With rMS-RPBEl, we obtain for the cesium silver carbide CsAgC$_2$ (#123) (remark: doubtful) a hole mass (harmonic mean over directions) of 1.039 m_e.

With mBEEF, we obtain for HfZrPtS6 (P3m1) a hole mass (harmonic mean over directions) of 1.356 m_e.

With r²SCAN, we obtain for Al8PAs5Sb2 (R3m) a hole mass (harmonic mean over directions) of 0.298 m_e.

Calculations on the magnesium silver aluminum selenide Mg$_2$AgAlSe$_4$ (#121) with PBEsol (remark: doubtful) yield a hole mass (harmonic mean over directions) of 0.544 m_e.

With r²SCAN, we obtain for the barium lutetium oxide Ba$_2$Lu$_2$O$_5$ (#123) (remark: doubtful) a hole mass (harmonic mean over directions) of 1.379 m_e.

With r²SCAN, we obtain for BaInAs (P3m1) a hole mass (harmonic mean over directions) of 0.330 m_e.

Calculations on GaAl$_4$As$_4$Sb (#119) with PBEsol yield a hole mass (harmonic mean over directions) of 0.190 m_e, a shear modulus (Hill average) of 37.02 GPa, a Young's modulus (Hill average) of 93.81 GPa, an elastic constant C11 of 124.2 GPa and an elastic constant C12 of 27.28 GPa.

Calculations on the strontium lanthanum silver selenide SrLaAgSe$_3$ (#63) with LDA yield a hole mass (harmonic mean over directions) of 0.474 m_e.

Calculations on Mg$_2$SeTe (#123) with LAK (remark: doubtful) yield a hole mass (harmonic mean over directions) of 0.403 m_e.

With LDA, we obtain for CaGa$_2$As$_2$O$_7$ (#155) (remark: doubtful) a hole mass (harmonic mean over directions) of 2.664 m_e.

With SG4, we obtain for SrCaSc$_2$P$_2$O$_2$ (#6) a hole mass (harmonic mean over directions) of 0.471 m_e, a shear modulus (Hill average) of 12.73 GPa, a Young's modulus (Hill average) of 35.38 GPa, a highest zone-centre vibration of the computed cell of 584.5 cm⁻¹, a Poisson's ratio (Hill average) of 0.389 and a longitudinal speed of sound in a polycrystal of 4.881 km/s.

Calculations on Ag$_2$ScBSe$_4$ (#82) with PBEsol yield a hole mass (harmonic mean over directions) of 1.756 m_e, a shear modulus (Hill average) of 11.12 GPa, a Young's modulus (Hill average) of 31.64 GPa, an elastic constant C11 of 75.26 GPa and an elastic constant C12 of 61.21 GPa.

With MGGAC, we obtain for ZnSiN$_2$ (#166) a hole mass (harmonic mean over directions) of 0.687 m_e.

Calculations on Rb$_2$SiGeH$_6$ (#6) with N12 yield a hole mass (harmonic mean over directions) of 1.079 m_e, a shear modulus (Hill average) of 6.78 GPa, a Young's modulus (Hill average) of 16.58 GPa, a highest zone-centre vibration of the computed cell of 1973 cm⁻¹, an energy of mixing from RbSiH3 and RbGeH3 in the P21/m structure of 0.161 meV/atom and a Poisson's ratio (Hill average) of 0.224.

With AK13, we obtain for the indium aluminum antimonide InAl$_4$Sb$_5$ (#44) a hole mass (harmonic mean over directions) of 0.265 m_e.

With PBEsol+D3(BJ), we obtain for AgAuInBS$_4$ (#82) a hole mass (harmonic mean over directions) of 0.720 m_e.

With vdW-DF2, we obtain for Rb$_2$Mg$_2$H$_4$ClF (#139) a hole mass (harmonic mean over directions) of 0.802 m_e, a shear modulus (Hill average) of 23.22 GPa, a Young's modulus (Hill average) of 58.03 GPa, a highest zone-centre vibration of the computed cell of 1005 cm⁻¹, a Poisson's ratio (Hill average) of 0.250 and a longitudinal speed of sound in a polycrystal of 5.032 km/s.

With r²SCAN, we obtain for Cs$_2$Li$_2$Cd$_2$Se$_3$S (#5) a hole mass (harmonic mean over directions) of 0.774 m_e.

With PBEsol, we obtain for CdZn$_3$SeTe$_3$ (#25) a hole mass (harmonic mean over directions) of 0.178 m_e, a shear modulus (Hill average) of 21.68 GPa, a Young's modulus (Hill average) of 56.93 GPa, a Poisson's ratio (Hill average) of 0.313 and a longitudinal speed of sound in a polycrystal of 3.728 km/s.

Calculations on the calcium beryllium silicide CaBeSi (#216) with TASK yield a hole mass (harmonic mean over directions) of 0.480 m_e.

Calculations on AlAsSiSe (P3m1) with rVV10 yield a hole mass (harmonic mean over directions) of 0.276 m_e, a shear modulus (Hill average) of 19.50 GPa, a Young's modulus (Hill average) of 49.10 GPa, an elastic constant C11 of 110.1 GPa and an elastic constant C12 of 25.60 GPa.

With PBEsol, we obtain for the barium silver phosphide Ba$_2$AgP (#166) a hole mass (harmonic mean over directions) of 0.970 m_e, a shear modulus (Hill average) of 12.48 GPa, a Young's modulus (Hill average) of 31.96 GPa, an elastic constant C11 of 44.20 GPa and an elastic constant C12 of 14.50 GPa.

Calculations on ScAlSb2S6 (R3m) with MS1 yield a hole mass (harmonic mean over directions) of 1.286 m_e.

Calculations on SrGa$_2$Se$_2$Te$_2$ (#66) with LDA yield a hole mass (harmonic mean over directions) of 0.561 m_e.